Simulation summary

According to HSE06 on r2SCAN geometries, an In atom (bonded to 5 O; to 6 O without the defect; 2.59 Å from the defect) at an O vacancy holding one H (charge -1; as H on metal; the missing O was bonded to 1 In, 1 Ga and 2 Zn; nearest metals Zn at 1.7 Å, Zn at 1.8 Å, Ga at 1.8 Å, In at 2.6 Å and Zn at 3.3 Å) in InGaZnO₄ (amorphous, quench rate = 270 K/ps) (remark: such values missed their lab check, which had only other elements; a learned potential made the glass; it may ionize in a larger cell; metals trap two of the electrons, and in HSE06 such forms are almost never as stable as charge +1) has a quadrupole coupling C_Q of ¹¹⁵In of -310 MHz.